First-principles data

compound, space group, system, theory, remark, result, measured
Ta2VC3, Immm, -, DFT (PBEsol), doubtful: it includes the strain energy of another functional's geometry, ΔEf -0.57 eV per atom, -
alpha-PbO2-type GeO2, -, -, r2SCAN meta-GGA, -, length of lattice vector a 4.318 Å; b lattice parameter 5.332 Å; c-axis length 4.780 Å; crystal density 6.315 g/cc; average nearest-neighbor distance 1.869 Å; mean bond length at the Ge site for 6-fold coordination 1.896 Å, GeO2 (phase not stated): density 4.228 g/cm³ (298 K)
SiO2, C2, "As substituting for O (site 5 of 5), 1 in 24", HSE06 hybrid DFT, doubtful, computed widest band gap in the vicinity of the Fermi level 2.578 eV, undoped SiO2 (phase not stated): band gap 9.0 eV (indirect)
BiNbTe4(110) slab, "Imma, no. 74", 11.4 Å thick film, DFT (PBEsol), -, work function Φ 4.99 eV, -